DFT results

Q: What does ωB97M-V//ωB97X-D3(BJ) give for the vapor-phase conversion of AlH(CH<sub>3</sub>)<sub>2</sub> and Zn(C<sub>2</sub>H<sub>5</sub>)<sub>2</sub> into AlH(C<sub>2</sub>H<sub>5</sub>)(CH<sub>3</sub>) and Zn(C<sub>2</sub>H<sub>5</sub>)(CH<sub>3</sub>) by exchange of ligands (remark: not checked against measurements; the saddle lies below the separated products; part of the path wasn't followed, so the barrier may be higher)?
A: The 298 K enthalpy of the transition structure on the singlet PES relative to infinitely separated reactants is -41.8 kJ mol⁻¹.